{"compound": "Si(001)-(2×1) slab with the remaining surface sites passivated by hydrogen", "system": "band of the bend of GeH bonded to three Si (2 modes per cell) at the reacting site after the step Cl* + H* → HCl(g) (with one atom from each of two neighbouring top atoms that aren't dimerised (SiH-Cl and GeH-H); each site atom also has an outer H), cell area 2.4 nm²", "method": "rev-vdW-DF2", "remark": "the product may have lower forms", "intensity-weighted ⟨ν̃_harm⟩ [cm^-1]": 541}
{"compound": "α-cristobalite SiO2(101) with 4.9 single silanols per nm²", "system": "band of the antisymmetric Hf-O stretch of O bonded to C and Hf (one mode per cell) at the reacting site after the step O-H* + Hf(OMe)4 → O-Hf(OMe)3* + MeOH, 1.6 nm² cell", "method": "DFT (PBEsol)", "remark": "such values missed their lab check in r2SCAN+rVV10; the product may have lower forms; less sure, as it couples to atoms that were held", "band position (harmonic approximation) [cm^-1]": 460}